DFT results

Task: estimate the r2SCAN on HSE06 geometries result for As_Si-Sn_Si in α-quartz SiO2 (charge 0, spin 1/2, about C1 symmetry, nucleus: Si with 4 O at 1.61 to 1.62 Å, 3.15 Å from the atom with the most spin) (remark: this charge is never the stable one; the isotropic part lacks core polarization).
Answer: ²⁹Si isotropic hyperfine coupling constant -20.5 MHz and ²⁹Si anisotropic hyperfine parameter b (with A∥ = a + 2b) -3.03 MHz